Chevrel-phase SnMo6Se8 was studied in GGA-PBEsol, where its crystal density equals 7.23 g/cc, its formation energy ΔEcp relative to the most competing phases equals 56 meV/atom and its electronic density of states at the Fermi level N(EF) equals 0.50 per eV per atom.

scheelite-type silver pertechnetate in I4_1/a was studied in r²SCAN, where its crystal density equals 5.52 g/cc, its formation energy ΔEcp relative to the most competing phases equals -154 meV/atom and its crystal binding energy relative to isolated atoms equals 4.64 eV per atom.

Within r²SCAN, Hf3Mn2Ga6 in Pmmn is found to have a crystal density of 9.73 g/cc, a formation energy ΔEcp relative to the most competing phases of -12 meV/atom, a crystal binding energy relative to isolated atoms of 4.33 eV per atom and an electronic density of states at the Fermi level N(EF) of 0.49 per eV per atom.

Mn4Fe2Ga3 in P-3m1 was studied in r²SCAN, where its crystal density equals 7.34 g/cc, its formation energy ΔEcp relative to the most competing phases equals 52 meV/atom, its crystal binding energy relative to isolated atoms equals 3.55 eV per atom and its electronic density of states at the Fermi level N(EF) equals 0.57 per eV per atom.

Within revTPSS, LaMnSi2 in Cmcm is found to have a crystal density of 5.73 g/cc and an electronic density of states at the Fermi level N(EF) of 0.29 per eV per atom.

MgPt2Ge in P63/mmc was studied in r²SCAN+rVV10, where its crystal density equals 12.30 g/cc, its formation energy ΔEcp relative to the most competing phases equals 71 meV/atom, its crystal binding energy relative to isolated atoms equals 5.16 eV per atom and its electronic density of states at the Fermi level N(EF) equals 0.37 per eV per atom.

Within r²SCAN, CuCrTeO6 in P42nm is found to have a crystal density of 6.07 g/cc, a formation energy ΔEcp relative to the most competing phases of 20 meV/atom and a crystal binding energy relative to isolated atoms of 4.31 eV per atom.

Within r²SCAN+U, Mn7(HPO4)4(PO4)2 in P-1 is found to have a crystal density of 3.51 g/cc and a formation energy ΔEcp relative to the most competing phases of -3 meV/atom.

SbSiTe3 in R-3 was studied in r²SCAN+D4, where its crystal density equals 5.40 g/cc and its formation energy ΔEcp relative to the most competing phases equals -24 meV/atom.

Within r²SCAN, TiNiPt6 in P4/mmm is found to have a crystal density of 18.05 g/cc, a formation energy ΔEcp relative to the most competing phases of -3 meV/atom, a crystal binding energy relative to isolated atoms of 5.96 eV per atom and an electronic density of states at the Fermi level N(EF) of 0.95 per eV per atom.

MnFe4Ge3 in Pm was studied in r²SCAN, where its crystal density equals 7.88 g/cc, its formation energy ΔEcp relative to the most competing phases equals 84 meV/atom, its crystal binding energy relative to isolated atoms equals 4.20 eV per atom and its electronic density of states at the Fermi level N(EF) equals 0.40 per eV per atom.

Within r²SCAN, GeSi7 in P-43m is found to have a crystal density of 2.73 g/cc, a formation energy ΔEcp relative to the most competing phases of 4 meV/atom and a crystal binding energy relative to isolated atoms of 4.57 eV per atom.

Within r²SCAN, KBaPS4 in Pnma is found to have a crystal density of 2.80 g/cc, a formation energy ΔEcp relative to the most competing phases of -13 meV/atom and a crystal binding energy relative to isolated atoms of 3.98 eV per atom.

Within r²SCAN+rVV10, CdZn2O3 in Imm2 is found to have a crystal density of 6.21 g/cc, a formation energy ΔEcp relative to the most competing phases of 57 meV/atom and a crystal binding energy relative to isolated atoms of 3.70 eV per atom.

Within r²SCAN+rVV10, CsLi2Sb in Pmmn is found to have a crystal density of 3.56 g/cc, a formation energy ΔEcp relative to the most competing phases of -25 meV/atom and a crystal binding energy relative to isolated atoms of 2.41 eV per atom.

Within rev-vdW-DF2, rock-salt lead telluride in Fm-3m is found to have a crystal density of 8.03 g/cc and a formation energy ΔEcp relative to the most competing phases of -234 meV/atom. Measurements on it find a density of 8.16 g/cm³ (altaite, 293 K).

AsTe2 in C2/m was studied in rev-vdW-DF2, where its crystal density equals 6.31 g/cc, its formation energy ΔEcp relative to the most competing phases equals 48 meV/atom and its electronic density of states at the Fermi level N(EF) equals 0.45 per eV per atom.

V9O22 in P2_1/m was studied in r²SCAN, where its crystal density equals 3.54 g/cc, its formation energy ΔEcp relative to the most competing phases equals 30 meV/atom, its crystal binding energy relative to isolated atoms equals 5.84 eV per atom and its electronic density of states at the Fermi level N(EF) equals 0.09 per eV per atom.

Within r²SCAN, MnNi5 in C2/m is found to have a crystal density of 8.76 g/cc, a formation energy ΔEcp relative to the most competing phases of 45 meV/atom, a crystal binding energy relative to isolated atoms of 4.51 eV per atom and an electronic density of states at the Fermi level N(EF) of 0.79 per eV per atom.

Mo4Fe4Si7 in I4/mmm was studied in r²SCAN, where its crystal density equals 7.09 g/cc, its formation energy ΔEcp relative to the most competing phases equals 53 meV/atom, its crystal binding energy relative to isolated atoms equals 5.24 eV per atom and its electronic density of states at the Fermi level N(EF) equals 0.47 per eV per atom.

Within r²SCAN+U, vanadomalayaite (CaVSiO5) is found to have a crystal density of 3.68 g/cc and a formation energy ΔEcp relative to the most competing phases of -4 meV/atom.

Within r²SCAN, Pt5ZnGa2 in Cmmm is found to have a crystal density of 16.68 g/cc, a formation energy ΔEcp relative to the most competing phases of 2 meV/atom, a crystal binding energy relative to isolated atoms of 5.03 eV per atom and an electronic density of states at the Fermi level N(EF) of 0.14 per eV per atom.

BaSrNBr in R3m was studied in r²SCAN, where its crystal density equals 4.94 g/cc, its formation energy ΔEcp relative to the most competing phases equals 4 meV/atom and its crystal binding energy relative to isolated atoms equals 3.97 eV per atom.

Ce2Mn3Cu9As7 in P-6 was studied in r²SCAN, where its crystal density equals 7.55 g/cc, its formation energy ΔEcp relative to the most competing phases equals 26 meV/atom, its crystal binding energy relative to isolated atoms equals 3.93 eV per atom and its electronic density of states at the Fermi level N(EF) equals 0.06 per eV per atom.